DFT results

r²SCAN+rVV10 predicts that SrAuSb (P-6m2) has a CIE 1976 lightness of 73, a CIELAB a* (+ red, − green) of 0.00, a CIELAB yellow-blue coordinate b* of -1 and a chroma (C*_ab) of 1.
DFT-r2SCAN gives CaCu2Si (Cmcm) a DOS at the Fermi level of 0.41 per eV per atom.